Simulation summary

According to PET-OMAD-S (machine-learned potential), W2MoN3 [Imm2] (Imm2 configuration, 42% heteroatomic pairs) has a total energy with respect to the Imm2 configuration with 50% unlike-atom pairs of -0.211 meV per atom.
At the r²SCAN level, Ta2NbN3 [P-6m2] (remark: doubtful: it includes the strain energy of another functional's geometry) shows a total energy with respect to the Imm2 configuration with 50% unlike-atom pairs of -0.282 meV per atom.